Simulation summary

Calculations on Si: silicon with 1 Al and 1 F added, in charge state +1, structure 80a440 with PBEsol yield a total energy change from the initial state of 0.35 eV. With PBEsol, we obtain for TiN: the TiN(001) surface with 2 Cl and 1 H added, and 1 Ti removed, structure f5feeb a total energy change from the initial state of -2.38 eV. Calculations on HfO2: the (−111) surface of monoclinic HfO2 with 2 F and 2 H added, and 1 O removed, structure 9c7f90 with PBEsol yield a total energy change from the initial state of -2.38 eV. With PBEsol, we obtain for Al2O3: α-Al2O3 with 1 C and 1 N added, and 1 Al and 2 O removed, structure b4bc18 a total energy change from the initial state of -0.44 eV. Calculations on GaN defect structure 891653 (atoms added: 1 F, 1 N and 1 Si, atoms removed: 1 Ga) with r²SCAN yield a total energy change from the initial state of -0.54 eV. Calculations on MgO: MgO with 2 B and 1 H added, and 3 Mg removed, in charge state −2, structure 7f6306 with r²SCAN yield a total energy change from the initial state of -3.92 eV. Calculations on Ru: the Ru(0001) surface with 1 O, 2 Ru and 1 H added, structure 6e605e with PBEsol yield a total energy change from the initial state of 0.03 eV. With PBEsol, we obtain for SiC: 4H-SiC with 3 C and 1 O added, and 2 Si removed, structure 93a7b8 a total energy change from the initial state of -6.58 eV. With r²SCAN, we obtain for SiO2: α-quartz with 1 N and 3 O added, in charge state −1, structure 547f83 a total energy change from the initial state of -8.18 eV.